Calculated properties

Task: estimate the r2SCAN result for Sr₂Ru₂Ga₂C (C2/m).
Answer: Ru 4d orbital occupancy per atom 7.4, mean energy of the filled ruthenium 4d states measured from the Fermi level -2.40 eV, Ga 4s orbital occupancy per atom 1.4, mean energy of the filled gallium 4s states measured from the Fermi level -6.25 eV, Ga 4p orbital occupancy per atom 2.4 and mean energy of the filled gallium 4p states measured from the Fermi level -1.90 eV

Task: estimate the r2SCAN result for Sc₅Mg₂RuIr₂ (P4/mbm).
Answer: Sc 3d orbital occupancy per atom 1.9, mean energy of the filled scandium 3d states measured from the Fermi level -1.98 eV, Ru 4d orbital occupancy per atom 7.6, mean energy of the filled ruthenium 4d states measured from the Fermi level -1.98 eV, Ir 5d orbital occupancy per atom 8.2 and mean energy of the filled iridium 5d states measured from the Fermi level -2.81 eV

Task: estimate the r2SCAN result for Cu₂Au₇Ga₂ (C2/m).
Answer: Ga 4p orbital occupancy per atom 2.5 and mean energy of the filled gallium 4p states measured from the Fermi level -4.15 eV

Task: estimate the r2SCAN result for V₁₅Al (Pm3̄m).
Answer: V 3d orbital occupancy per atom 4.0, mean energy of the filled vanadium 3d states measured from the Fermi level -1.42 eV, Al 3p orbital occupancy per atom 2.7 and mean energy of the filled aluminum 3p states measured from the Fermi level -2.74 eV

Task: estimate the r²SCAN+rVV10 result for TlAgTe (Pnma).
Answer: Tl 6s orbital occupancy per atom 1.9, occupied Tl 6s band center relative to the valence band maximum -5.25 eV, Tl 6p orbital occupancy per atom 1.2, Ag 4d orbital occupancy per atom 9.9, occupied Ag 4d band center relative to the valence band maximum -4.21 eV and Te 5s orbital occupancy per atom 1.8

Q: What does r2SCAN give for Ca₃NiAl₃Ge₂ (P6̄2m)?
A: The Ni 3d orbital occupancy per atom is 8.9, the mean energy of the filled nickel 3d states measured from the Fermi level is -1.53 eV, the Al 3p orbital occupancy per atom is 2.5, the mean energy of the filled aluminum 3p states measured from the Fermi level is -2.73 eV, the Ge 4s orbital occupancy per atom is 1.5 and the mean energy of the filled germanium 4s states measured from the Fermi level is -8.15 eV.

Task: estimate the r2SCAN result for BaCuF6 (R-3m).
Answer: Ba 5p orbital occupancy per atom 6.0, mean energy of the filled barium 5p states measured from the Fermi level -9.70 eV, Cu 3d orbital occupancy per atom 8.6, mean energy of the filled copper 3d states measured from the Fermi level -4.53 eV, F 2p orbital occupancy per atom 5.6 and mean energy of the filled fluorine 2p states measured from the Fermi level -2.54 eV

Q: What does r²SCAN+rVV10 give for PtBi₂ (Pnnm)?
A: The Pt 5d orbital occupancy per atom is 9.0, the mean energy of the filled platinum 5d states measured from the Fermi level is -3.72 eV, the Bi 6s orbital occupancy per atom is 1.8, the mean energy of the filled bismuth 6s states measured from the Fermi level is -11.17 eV, the Bi 6p orbital occupancy per atom is 3.1 and the mean energy of the filled bismuth 6p states measured from the Fermi level is -3.21 eV.

Task: estimate the r2SCAN result for NiGeTe (P2₁/c).
Answer: Ni 3d orbital occupancy per atom 8.8, mean energy of the filled nickel 3d states measured from the Fermi level -2.50 eV, Ge 4s orbital occupancy per atom 1.6, mean energy of the filled germanium 4s states measured from the Fermi level -8.41 eV, Ge 4p orbital occupancy per atom 2.6 and mean energy of the filled germanium 4p states measured from the Fermi level -3.46 eV

Q: What does r2SCAN give for Ti4Ru7Ge6 (Im-3m)?
A: The Ti 3d orbital occupancy per atom is 2.7, the mean energy of the filled titanium 3d states measured from the Fermi level is -2.19 eV, the Ru 4d orbital occupancy per atom is 7.4, the mean energy of the filled ruthenium 4d states measured from the Fermi level is -2.69 eV, the Ge 4s orbital occupancy per atom is 1.3 and the mean energy of the filled germanium 4s states measured from the Fermi level is -9.40 eV.

Task: estimate the r2SCAN result for LiBaAsF₆ (P312).
Answer: Ba 5p orbital occupancy per atom 5.9, occupied Ba 5p band center relative to the valence band maximum -10.81 eV, As 4s orbital occupancy per atom 1.8, occupied As 4s band center relative to the valence band maximum -7.09 eV, As 4p orbital occupancy per atom 1.2 and occupied As 4p band center relative to the valence band maximum -5.49 eV

Q: What does r²SCAN+U give for FeSnF4 (C2/c)?
A: The F 2p orbital occupancy per atom is 5.7 and the occupied F 2p band center relative to the valence band maximum is -5.54 eV.

Task: estimate the r²SCAN+U result for In₂GaNpCl₆ (R3).
Answer: In 5s orbital occupancy per atom 1.9, occupied In 5s band center relative to the valence band maximum -2.56 eV, In 5p orbital occupancy per atom 0.7, Ga 4s orbital occupancy per atom 1.9, occupied Ga 4s band center relative to the valence band maximum -3.36 eV and Ga 4p orbital occupancy per atom 0.8

Q: What does r2SCAN give for CoNi6Pd (P4/mmm)?
A: The Co 3d orbital occupancy per atom is 7.7, the mean energy of the filled cobalt 3d states measured from the Fermi level is -3.27 eV, the Ni 3d orbital occupancy per atom is 8.8, the mean energy of the filled nickel 3d states measured from the Fermi level is -2.32 eV, the Pd 4d orbital occupancy per atom is 9.3 and the mean energy of the filled palladium 4d states measured from the Fermi level is -3.67 eV.

Task: estimate the r2SCAN result for Ca₂Zn₃GaGe₄ (P4̄m2).
Answer: Zn 3d orbital occupancy per atom 9.9, mean energy of the filled zinc 3d states measured from the Fermi level -8.02 eV, Ga 4s orbital occupancy per atom 1.2, mean energy of the filled gallium 4s states measured from the Fermi level -7.09 eV, Ga 4p orbital occupancy per atom 2.2 and mean energy of the filled gallium 4p states measured from the Fermi level -4.98 eV

Task: estimate the r2SCAN result for La₃Co₂Ni₇ (R3̄m).
Answer: Ni 3d orbital occupancy per atom 8.8 and mean energy of the filled nickel 3d states measured from the Fermi level -1.97 eV

Task: estimate the r2SCAN result for Hf₂IrGa₂ (P4/mnc).
Answer: Hf 5d orbital occupancy per atom 3.0, mean energy of the filled hafnium 5d states measured from the Fermi level -2.55 eV, Ir 5d orbital occupancy per atom 7.9, mean energy of the filled iridium 5d states measured from the Fermi level -3.03 eV, Ga 4s orbital occupancy per atom 1.0 and mean energy of the filled gallium 4s states measured from the Fermi level -7.47 eV

Task: estimate the r2SCAN result for Fr₂MgSn (Cmcm).
Answer: Sn 5s orbital occupancy per atom 1.8, occupied Sn 5s band center relative to the valence band maximum -6.32 eV, Sn 5p orbital occupancy per atom 4.0 and occupied Sn 5p band center relative to the valence band maximum -0.75 eV

Task: estimate the r²SCAN+rVV10 result for Pt₂GeO₆ (C2/m).
Answer: Pt 5d orbital occupancy per atom 7.6, occupied Pt 5d band center relative to the valence band maximum -3.67 eV, Ge 4s orbital occupancy per atom 0.7, occupied Ge 4s band center relative to the valence band maximum -7.88 eV, Ge 4p orbital occupancy per atom 0.9 and occupied Ge 4p band center relative to the valence band maximum -5.37 eV

Task: estimate the r2SCAN result for K₂TeOF₄ (Cmcm).
Answer: K 3p orbital occupancy per atom 6.0, occupied K 3p band center relative to the valence band maximum -10.96 eV, Te 5s orbital occupancy per atom 1.4, occupied Te 5s band center relative to the valence band maximum -7.10 eV, Te 5p orbital occupancy per atom 1.7 and occupied Te 5p band center relative to the valence band maximum -3.70 eV

Q: What does r2SCAN give for MnPtZn₂ (Pmmn)?
A: The Mn 3d orbital occupancy per atom is 5.7, the mean energy of the filled manganese 3d states measured from the Fermi level is -3.30 eV, the Pt 5d orbital occupancy per atom is 9.3, the mean energy of the filled platinum 5d states measured from the Fermi level is -3.80 eV, the Zn 3d orbital occupancy per atom is 10 and the mean energy of the filled zinc 3d states measured from the Fermi level is -7.70 eV.

Q: What does r2SCAN give for HfCr₂Al₄ (I4/mmm)?
A: The Hf 5d orbital occupancy per atom is 3.3, the mean energy of the filled hafnium 5d states measured from the Fermi level is -2.09 eV, the Cr 3d orbital occupancy per atom is 5.1, the mean energy of the filled chromium 3d states measured from the Fermi level is -2.56 eV, the Al 3p orbital occupancy per atom is 2.3 and the mean energy of the filled aluminum 3p states measured from the Fermi level is -3.71 eV.

Q: What does r2SCAN give for Sc₅In₂ (R3̄m)?
A: The Sc 3d orbital occupancy per atom is 1.8, the mean energy of the filled scandium 3d states measured from the Fermi level is -1.02 eV, the In 5s orbital occupancy per atom is 1.3, the mean energy of the filled indium 5s states measured from the Fermi level is -5.77 eV, the In 5p orbital occupancy per atom is 2.8 and the mean energy of the filled indium 5p states measured from the Fermi level is -1.98 eV.

Q: What does r2SCAN give for Cr₂NiPt₆ (Fmmm)?
A: The Cr 3d orbital occupancy per atom is 4.9, the mean energy of the filled chromium 3d states measured from the Fermi level is -2.32 eV, the Ni 3d orbital occupancy per atom is 8.7, the mean energy of the filled nickel 3d states measured from the Fermi level is -2.18 eV, the Pt 5d orbital occupancy per atom is 9.0 and the mean energy of the filled platinum 5d states measured from the Fermi level is -3.63 eV.